## MgInAlTe₄ (I-4, No. 82), tellurium vacancy (V_Te), in the growth that favours it most
r2SCAN+rVV10 with HSE06 band edges results
E_form at the VBM (q = +2): 0.94 eV
E_form at the VBM (q = +1): 2.13 eV
E_form at the VBM (q = 0): 2.09 eV

## ordered Mg₀.₅Zn₀.₅Se₀.₅S₀.₅ (R3m, No. 160), zinc vacancy (V_Zn), in the growth that favours it most
r2SCAN with HSE06 band edges results
remark: further charges may be stable
E_form at the VBM (q = +3): 1.86 eV
E_form at the VBM (q = +2): 1.50 eV
E_form at the VBM (q = 0): 2.62 eV
E_form at the VBM (q = -1): 3.05 eV
E_form at the VBM (q = -2): 4.59 eV

## ordered Mg₀.₅Zn₀.₅SiAs₂(001) slab (I-4, No. 82), a half layer of As termination above ZnSi, from the bulk band edges
DFT-r2SCAN results
ionisation energy: 5.56 eV

## BaCaVO(PO₄)₂(100) slab (P2₁/c, No. 14), a half layer of O termination above a half layer of O and O, from the bulk band edges
DFT-HSE06 results
electron affinity: 4.15 eV

## HgGeSe(010) slab (Pmn2₁, No. 31), Ge termination above Se and, on the other side, Hg termination above Hg
r2SCAN+rVV10 results
surface energy averaged over both terminations: 0.25 J/m²
average of the principal surface stresses (mean of both faces, tension positive): 0.3 N/m

## Ga27As26N (P1), interstitial H, in the growth that favours it most
r2SCAN with HSE06 band edges results
E_form at the VBM (q = +1): 0.35 eV
E_form at the VBM (q = 0): 1.22 eV
E_form at the VBM (q = -1): 2.55 eV

## ordered Hf₀.₅Zr₀.₅O₂ (Pc, No. 7), magnesium-vacancy pair (Mg_Hf–V_O), an ordered alloy
DFT-HSE06 results
remark: the host may rearrange around Mg_Hf–v_O(+2); a lower state of Mg_Hf–v_O(+2) may be missing
metastable (+2/+1) defect level above the top of the valence band: 1.32 eV
metastable (+2/+1) defect level below the bottom of the conduction band: 4.26 eV

## ordered Hg₀.₅Cd₀.₅S(10-14) slab (R3m, No. 160), a half layer of HgCd termination above 2 S, from the bulk band edges
DFT-HSE06 results
electron affinity: 4.88 eV

## Ag₂CdSiTe₂Se₂ (C2, No. 5), silicon vacancy (V_Si)
DFT-HSE06 results
remark: further charges may be stable
(+2/0) defect level above the top of the valence band: 0.55 eV
(+2/0) defect level below the bottom of the conduction band: 0.78 eV
(0/−2) defect level above the top of the valence band: 1.12 eV
(0/−2) defect level below the bottom of the conduction band: 0.21 eV
(−2/−3) defect level above the top of the valence band: 1.20 eV
(−2/−3) defect level below the bottom of the conduction band: 0.13 eV

## monoclinic HfO₂, nitrogen-scandium pair (N_O–Sc_Hf)
DFT-HSE06 results
remark: shallow levels aren't counted
most negative stable charge state: -2 e

## BaMg₂Bi₂ (P-3m1, No. 164), oxygen-on-bismuth substitution (O_Bi)
r2SCAN+rVV10 with HSE06 band edges results
number of unpaired electrons per defect of charge +1: 0.00
number of unpaired electrons per defect of charge 0: 1
number of unpaired electrons per defect of charge -1: 0.00

## ordered Cd₀.₅Zn₀.₅Se (Pmn2₁, No. 31), native selenium interstitial (Seᵢ)
r2SCAN+rVV10 with HSE06 band edges results
number of unpaired electrons per defect of charge +1: 1
number of unpaired electrons per defect of charge 0: 0.00